At the HSE06 level, As1 Co1 Ni1(110) [F-43m] (film thickness 9.5 Å) (remark: doubtful: it includes the strain energy of another functional's geometry) shows an E_surf of 1.37 J/m^2. At the PBEsol level, Ni3 Pt2(101) [I4/mmm] (film thickness 5.3 Å) shows an E_surf of 2.34 J/m^2. According to PBEsol, Sc3 Zr1(0001) [P6_3/mmc] (film thickness 10.1 Å) has an E_surf of 1.45 J/m^2. At the HSE06 level, Ni5 Ta1(100) [C2/m] (film thickness 7.6 Å) (remark: doubtful: it includes the strain energy of another functional's geometry) shows an E_surf of 2.37 J/m^2. At the HISS level, the (111) surface of Sc2CrH6 [Fm-3m] (15.0 Å film) (remark: doubtful: it includes the strain energy of another functional's geometry) shows an E_surf of 1.10 J/m^2. According to r2SCAN-L, S2 Sc3 Se2(110) [C2/m] (film thickness 7.0 Å) (remark: doubtful: it includes the strain energy of another functional's geometry) has an E_surf of 0.84 J/m^2. At the HSE06 level, La1 P1 Sc1(100) [I4/mmm] (film thickness 4.2 Å) (remark: doubtful: it includes the strain energy of another functional's geometry) shows an E_surf of 0.98 J/m^2. At the r2SCAN level, Sn4 Sr1(110) [Cmcm] (film thickness 18.3 Å) shows an E_surf of 0.47 J/m^2. At the PBEsol level, Pb1 S1(11-20) [P6_3/mmc] (film thickness 6.1 Å) shows an E_surf of 0.55 J/m^2. At the r2SCAN level, the (001) surface of AgCuAl [P21/m] (8.2 Å film) shows an E_surf of 1.42 J/m^2. According to SG4, L10 PtHg(110) (film thickness 4.2 Å) (remark: doubtful: it includes the strain energy of another functional's geometry) has an E_surf of 1.14 J/m^2. According to r2SCAN, Au5 Sn4(001) [I4/m] (film thickness 8.1 Å) has an E_surf of 0.50 J/m^2.